DFT results

At the r²SCAN level, the niobium gallium boride NbGa3B2 (space group Amm2) shows a computed band gap of 0.0 eV.
According to HSE, Na2ZnOF2 (space group Cmc21) has a computed band gap of 4.2 eV.